Simulation summary

Calculations on orthorhombic SiTeSe [No. 24] with r²SCAN+rVV10 yield an average volume per atom of 29.5 Å^3/atom.
With r2SCAN, we obtain for tetragonal WSc2O5 [No. 84] an average volume per atom of 11.7 Å^3/atom.
Calculations on trigonal InZnPTe [No. 156] with r²SCAN+rVV10 yield an average volume per atom of 26.8 Å^3/atom.
Calculations on MnFeO2(OH) [Pnma] with r²SCAN+U+rVV10 yield an average volume per atom of 9.6 Å^3/atom.